{"formula": "CaAg5", "sg": "F-43m", "xc": "DFT-r2SCAN", "absorption cross section per unit volume of a small sphere in water from 400 to 700 nm [μm²/μm³]": 41, "absorption cross section per unit volume of a small sphere in water from 700 to 1350 nm [μm²/μm³]": 2.8}
{"formula": "IrSc2Si3", "sg": "Cm", "xc": "DFT-r2SCAN", "absorption cross section per unit volume of a small sphere in water from 400 to 700 nm [μm²/μm³]": 13, "absorption cross section per unit volume of a small sphere in water from 700 to 1350 nm [μm²/μm³]": 4.5}
{"formula": "Ga5Cu6Y3", "sg": "Immm", "xc": "DFT-r2SCAN", "absorption cross section per unit volume of a small sphere in water from 400 to 700 nm [μm²/μm³]": 19, "absorption cross section per unit volume of a small sphere in water from 700 to 1350 nm [μm²/μm³]": 5.2}
{"formula": "AlAg4Ba", "sg": "P-6m2", "xc": "DFT-r2SCAN", "absorption cross section per unit volume of a small sphere in water from 400 to 700 nm [μm²/μm³]": 34, "absorption cross section per unit volume of a small sphere in water from 700 to 1350 nm [μm²/μm³]": 3.0}
{"formula": "Ga2Nb3TaB2", "sg": "P3m1", "xc": "DFT-r2SCAN", "absorption cross section per unit volume of a small sphere in water from 400 to 700 nm [μm²/μm³]": 10, "absorption cross section per unit volume of a small sphere in water from 700 to 1350 nm [μm²/μm³]": 5.2}
{"formula": "CuNiSrSi", "sg": "P-3m1", "xc": "DFT-r2SCAN", "absorption cross section per unit volume of a small sphere in water from 400 to 700 nm [μm²/μm³]": 28, "absorption cross section per unit volume of a small sphere in water from 700 to 1350 nm [μm²/μm³]": 5.8}
{"formula": "NiI2F2", "sg": "Cmmm", "xc": "r2SCAN+U+rVV10", "absorption cross section per unit volume of a small sphere in water from 400 to 700 nm [μm²/μm³]": 22, "absorption cross section per unit volume of a small sphere in water from 700 to 1350 nm [μm²/μm³]": 10}
{"formula": "BiPtSr", "sg": "I41md", "xc": "r2SCAN+rVV10", "absorption cross section per unit volume of a small sphere in water from 400 to 700 nm [μm²/μm³]": 19, "absorption cross section per unit volume of a small sphere in water from 700 to 1350 nm [μm²/μm³]": 9.4}
{"formula": "La4Ge3", "sg": "I-43d", "xc": "DFT-r2SCAN", "absorption cross section per unit volume of a small sphere in water from 400 to 700 nm [μm²/μm³]": 14, "absorption cross section per unit volume of a small sphere in water from 700 to 1350 nm [μm²/μm³]": 5.4}
{"formula": "SnAu5Mg4", "sg": "P4/mmm", "xc": "DFT-r2SCAN", "absorption cross section per unit volume of a small sphere in water from 400 to 700 nm [μm²/μm³]": 9.2, "absorption cross section per unit volume of a small sphere in water from 700 to 1350 nm [μm²/μm³]": 1.9}
{"formula": "Hf2TiZnN", "sg": "P4/mmm", "xc": "DFT-r2SCAN", "absorption cross section per unit volume of a small sphere in water from 400 to 700 nm [μm²/μm³]": 12, "absorption cross section per unit volume of a small sphere in water from 700 to 1350 nm [μm²/μm³]": 5.1}
{"formula": "Ni4Mg3Sc", "sg": "P4/mmm", "xc": "DFT-r2SCAN", "absorption cross section per unit volume of a small sphere in water from 400 to 700 nm [μm²/μm³]": 22, "absorption cross section per unit volume of a small sphere in water from 700 to 1350 nm [μm²/μm³]": 5.6}